With SOGGA, we obtain for CoAuAg$_2$ (space group R3m) a D(E) averaged from about 0.2 eV below to about 0.2 eV above E$_F$ of 0.806 states/eV per atom, an average band velocity magnitude at E$_F$ of 3.816 10⁵ m/s, a spin polarization near the Fermi level of -65.95 % and a highest spin magnetic moment among all atomic sites of 1.799 μ_B.